Calculated properties

- L10 VIr (P4/mmm), Zn substituting for V, 1 in 16: SG4 electronic DOS in a window of about ±0.4 eV centered on the Fermi energy 1.056 states/eV per atom
- AlGaGe2O7 (Cc): SevenNet-l3i5 (machine-learned potential) compression modulus 100 GPa
- SrYSe2F (P4/nmm), (101) surface, 7.8 Å film: DFT-PBEsol surface energy γ 0.6 J m⁻²
- NbMo3SSe7 (P3m1), neutral Cu interstitial, 36-atom cell: N12 electronic DOS in a window of about ±0.4 eV centered on the Fermi energy 0.302 states/eV per atom
- ZrV2 (P63/mmc), (10-10) surface, 8.9 Å film: DFT-r2SCAN surface energy γ 2.0 J m⁻²
- Ca2Hf3O8 (C2/m), (100) slab, 5.2 Å thick: HSEsol computed bandgap energy 4.5 eV
- NbNi2Si2 (I4/mmm), Al_Ni defect, 1 out of 10: r2SCAN+rVV10 electronic DOS in a window of about ±0.4 eV centered on the Fermi energy 0.395 states/eV per atom
- AgCu2Al2 (P4/mbm), neutral Cu vacancy, 40-atom cell, from the pure elements: DFT-HSE06 (remark: doubtful: it includes the strain energy of another functional's geometry) energy of formation 0.3 eV